AuInSr (No. 62), DFT-r2SCAN optimised structure, b<sub>0</sub> < a<sub>0</sub> < c<sub>0</sub> by r²SCAN → areal ballistic conductance for transport normal to the (001) plane 0.295 ×10¹⁵ S/m², areal ballistic conductance for transport normal to the (100) plane 0.235 ×10¹⁵ S/m², areal ballistic conductance for transport normal to the (010) plane 0.307 ×10¹⁵ S/m², areal ballistic conductance for transport normal to the (110) plane 0.293 ×10¹⁵ S/m², areal ballistic conductance for transport normal to the (101) plane 0.272 ×10¹⁵ S/m², areal ballistic conductance for transport normal to the (011) plane 0.313 ×10¹⁵ S/m²
In<sub>4</sub>NiSr (No. 63), r2SCAN-relaxed structure, a < c < b by HSE06 → areal ballistic conductance for transport normal to the (001) plane 0.433 ×10¹⁵ S/m², areal ballistic conductance for transport normal to the (100) plane 0.552 ×10¹⁵ S/m², areal ballistic conductance for transport normal to the (010) plane 0.364 ×10¹⁵ S/m², areal ballistic conductance for transport normal to the (110) plane 0.544 ×10¹⁵ S/m², areal ballistic conductance for transport normal to the (101) plane 0.523 ×10¹⁵ S/m², areal ballistic conductance for transport normal to the (011) plane 0.434 ×10¹⁵ S/m²
BaSn<sub>2</sub>Zn<sub>2</sub> (No. 129), structure optimized with r2SCAN by LAK → areal ballistic conductance for transport normal to the (001) plane 0.107 ×10¹⁵ S/m², areal ballistic conductance for transport normal to the (100) plane 0.388 ×10¹⁵ S/m², areal ballistic conductance for transport normal to the (110) plane 0.348 ×10¹⁵ S/m², areal ballistic conductance for transport normal to the (101) plane 0.365 ×10¹⁵ S/m², areal ballistic conductance for transport normal to the (111) plane 0.337 ×10¹⁵ S/m²
Cr<sub>2</sub>Ta (No. 227), structure optimized with r2SCAN by r²SCAN → areal ballistic conductance for transport normal to the (001) plane 0.720 ×10¹⁵ S/m², areal ballistic conductance for transport normal to the (110) plane 0.726 ×10¹⁵ S/m², areal ballistic conductance for transport normal to the (111) plane 0.725 ×10¹⁵ S/m²
BSc<sub>3</sub>Sn (No. 221), structure optimized with r2SCAN by HSE06 → areal ballistic conductance for transport normal to the (001) plane 0.0964 ×10¹⁵ S/m², areal ballistic conductance for transport normal to the (110) plane 0.0950 ×10¹⁵ S/m², areal ballistic conductance for transport normal to the (111) plane 0.0982 ×10¹⁵ S/m²
Ge<sub>2</sub>NiY (No. 63), r2SCAN-relaxed structure, a < c < b by r2SCAN+SOC → areal ballistic conductance for transport normal to the (001) plane 0.563 ×10¹⁵ S/m², areal ballistic conductance for transport normal to the (100) plane 0.545 ×10¹⁵ S/m², areal ballistic conductance for transport normal to the (010) plane 0.375 ×10¹⁵ S/m², areal ballistic conductance for transport normal to the (110) plane 0.541 ×10¹⁵ S/m², areal ballistic conductance for transport normal to the (101) plane 0.545 ×10¹⁵ S/m², areal ballistic conductance for transport normal to the (011) plane 0.557 ×10¹⁵ S/m²
RhSiY (No. 62), DFT-r2SCAN optimised structure, b<sub>0</sub> < a<sub>0</sub> < c<sub>0</sub> by r2SCAN+SOC → areal ballistic conductance for transport normal to the (001) plane 0.263 ×10¹⁵ S/m², areal ballistic conductance for transport normal to the (100) plane 0.279 ×10¹⁵ S/m², areal ballistic conductance for transport normal to the (010) plane 0.404 ×10¹⁵ S/m², areal ballistic conductance for transport normal to the (110) plane 0.382 ×10¹⁵ S/m², areal ballistic conductance for transport normal to the (101) plane 0.289 ×10¹⁵ S/m², areal ballistic conductance for transport normal to the (011) plane 0.397 ×10¹⁵ S/m²
Ni<sub>4</sub>P<sub>2</sub>Y (No. 136), structure optimized with r2SCAN by r2SCAN+SOC → areal ballistic conductance for transport normal to the (001) plane 0.518 ×10¹⁵ S/m², areal ballistic conductance for transport normal to the (100) plane 0.386 ×10¹⁵ S/m², areal ballistic conductance for transport normal to the (110) plane 0.400 ×10¹⁵ S/m², areal ballistic conductance for transport normal to the (101) plane 0.498 ×10¹⁵ S/m², areal ballistic conductance for transport normal to the (111) plane 0.482 ×10¹⁵ S/m²
Li2Tl (Cmcm), r2SCAN structure, axes a < c < b by PBEsol → areal ballistic conductance for transport normal to the (111) plane 0.546 ×10¹⁵ S/m²
GaNi<sub>2</sub>Y<sub>2</sub> (No. 71), r2SCAN-relaxed structure, a < b < c by r2SCAN+SOC → areal ballistic conductance for transport normal to the (001) plane 0.505 ×10¹⁵ S/m², areal ballistic conductance for transport normal to the (100) plane 0.596 ×10¹⁵ S/m², areal ballistic conductance for transport normal to the (010) plane 0.337 ×10¹⁵ S/m², areal ballistic conductance for transport normal to the (110) plane 0.541 ×10¹⁵ S/m², areal ballistic conductance for transport normal to the (101) plane 0.614 ×10¹⁵ S/m², areal ballistic conductance for transport normal to the (011) plane 0.398 ×10¹⁵ S/m²
CoHfP (No. 62), DFT-r2SCAN optimised structure, b<sub>0</sub> < a<sub>0</sub> < c<sub>0</sub> by LAK (remark: its Fermi surface is small, so slight doping could change this greatly) → areal ballistic conductance for transport normal to the (001) plane 0.0439 ×10¹⁵ S/m², areal ballistic conductance for transport normal to the (100) plane 0.0382 ×10¹⁵ S/m², areal ballistic conductance for transport normal to the (010) plane 0.0605 ×10¹⁵ S/m², areal ballistic conductance for transport normal to the (110) plane 0.0565 ×10¹⁵ S/m², areal ballistic conductance for transport normal to the (101) plane 0.0433 ×10¹⁵ S/m², areal ballistic conductance for transport normal to the (011) plane 0.0579 ×10¹⁵ S/m²
CdPt<sub>2</sub>Sr<sub>2</sub> (No. 71), r2SCAN-relaxed structure, a < b < c by r²SCAN → areal ballistic conductance for transport normal to the (001) plane 0.315 ×10¹⁵ S/m², areal ballistic conductance for transport normal to the (100) plane 0.502 ×10¹⁵ S/m², areal ballistic conductance for transport normal to the (010) plane 0.493 ×10¹⁵ S/m², areal ballistic conductance for transport normal to the (110) plane 0.517 ×10¹⁵ S/m², areal ballistic conductance for transport normal to the (101) plane 0.496 ×10¹⁵ S/m², areal ballistic conductance for transport normal to the (011) plane 0.464 ×10¹⁵ S/m²
Ni3Sn-type Al<sub>3</sub>La (No. 194), structure optimized with r2SCAN by HSE06 → areal ballistic conductance for transport normal to the (0001) plane 0.474 ×10¹⁵ S/m², areal ballistic conductance for transport normal to the (10-10) plane 0.225 ×10¹⁵ S/m², areal ballistic conductance for transport normal to the (11-20) plane 0.227 ×10¹⁵ S/m², areal ballistic conductance for transport normal to the (10-11) plane 0.399 ×10¹⁵ S/m²
ScPtP (Pnma), r2SCAN structure, axes b < a < c by LAK (remark: its Fermi surface is small, so slight doping could change this greatly) → areal ballistic conductance for transport normal to the (111) plane 0.0489 ×10¹⁵ S/m²
Ge<sub>2</sub>Ni<sub>3</sub>Sr (No. 194), structure optimized with r2SCAN by HSE06 → areal ballistic conductance for transport normal to the (0001) plane 0.127 ×10¹⁵ S/m², areal ballistic conductance for transport normal to the (10-10) plane 0.724 ×10¹⁵ S/m², areal ballistic conductance for transport normal to the (11-20) plane 0.705 ×10¹⁵ S/m², areal ballistic conductance for transport normal to the (10-11) plane 0.704 ×10¹⁵ S/m²
B<sub>6</sub>Y (No. 221), structure optimized with r2SCAN by PBEsol → areal ballistic conductance for transport normal to the (001) plane 0.506 ×10¹⁵ S/m², areal ballistic conductance for transport normal to the (110) plane 0.466 ×10¹⁵ S/m², areal ballistic conductance for transport normal to the (111) plane 0.475 ×10¹⁵ S/m²
hexagonal NbSi<sub>2</sub> by HSE06 (remark: not checked against measurements) → areal ballistic conductance for transport normal to the (0001) plane 0.339 ×10¹⁵ S/m², areal ballistic conductance for transport normal to the (10-10) plane 0.349 ×10¹⁵ S/m², areal ballistic conductance for transport normal to the (11-20) plane 0.364 ×10¹⁵ S/m², areal ballistic conductance for transport normal to the (10-11) plane 0.376 ×10¹⁵ S/m², mean ballistic G/A, averaged over all planes 0.368 ×10¹⁵ S/m²
PtY<sub>2</sub> (No. 62), DFT-r2SCAN optimised structure, b<sub>0</sub> < a<sub>0</sub> < c<sub>0</sub> by r²SCAN → areal ballistic conductance for transport normal to the (111) plane 0.386 ×10¹⁵ S/m²
B1 CTa, structure optimized with r2SCAN by r²SCAN → areal ballistic conductance for transport normal to the (001) plane 0.942 ×10¹⁵ S/m², areal ballistic conductance for transport normal to the (110) plane 1.08 ×10¹⁵ S/m², areal ballistic conductance for transport normal to the (111) plane 1.14 ×10¹⁵ S/m²
Chevrel phase LuMo<sub>6</sub>S<sub>8</sub>, structure optimized with r2SCAN by LAK → areal ballistic conductance for transport normal to the (0001) plane 0.251 ×10¹⁵ S/m², areal ballistic conductance for transport normal to the (10-10) plane 0.0911 ×10¹⁵ S/m², areal ballistic conductance for transport normal to the (11-20) plane 0.0912 ×10¹⁵ S/m², areal ballistic conductance for transport normal to the (10-11) plane 0.165 ×10¹⁵ S/m²
BaNi<sub>2</sub>P<sub>4</sub> (No. 71), r2SCAN-relaxed structure, a < b < c by r²SCAN → areal ballistic conductance for transport normal to the (111) plane 0.338 ×10¹⁵ S/m²
Au<sub>2</sub>BaIn<sub>2</sub> (No. 62), DFT-r2SCAN optimised structure, b<sub>0</sub> < a<sub>0</sub> < c<sub>0</sub> by PBEsol → areal ballistic conductance for transport normal to the (001) plane 0.299 ×10¹⁵ S/m², areal ballistic conductance for transport normal to the (100) plane 0.332 ×10¹⁵ S/m², areal ballistic conductance for transport normal to the (010) plane 0.469 ×10¹⁵ S/m², areal ballistic conductance for transport normal to the (110) plane 0.453 ×10¹⁵ S/m², areal ballistic conductance for transport normal to the (101) plane 0.332 ×10¹⁵ S/m², areal ballistic conductance for transport normal to the (011) plane 0.455 ×10¹⁵ S/m²
Lu<sub>6</sub>MoSb<sub>2</sub> (No. 189), structure optimized with r2SCAN by LAK (remark: without dispersion, so weakly bound layers or chains may lie too far apart) → areal ballistic conductance for transport normal to the (0001) plane 0.0484 ×10¹⁵ S/m², areal ballistic conductance for transport normal to the (10-10) plane 0.0779 ×10¹⁵ S/m², areal ballistic conductance for transport normal to the (11-20) plane 0.0795 ×10¹⁵ S/m², areal ballistic conductance for transport normal to the (10-11) plane 0.0579 ×10¹⁵ S/m²
BaCd<sub>2</sub> (No. 74), r2SCAN-relaxed structure, a < b < c by LAK → areal ballistic conductance for transport normal to the (001) plane 0.241 ×10¹⁵ S/m², areal ballistic conductance for transport normal to the (100) plane 0.280 ×10¹⁵ S/m², areal ballistic conductance for transport normal to the (010) plane 0.236 ×10¹⁵ S/m², areal ballistic conductance for transport normal to the (110) plane 0.276 ×10¹⁵ S/m², areal ballistic conductance for transport normal to the (101) plane 0.269 ×10¹⁵ S/m², areal ballistic conductance for transport normal to the (011) plane 0.250 ×10¹⁵ S/m²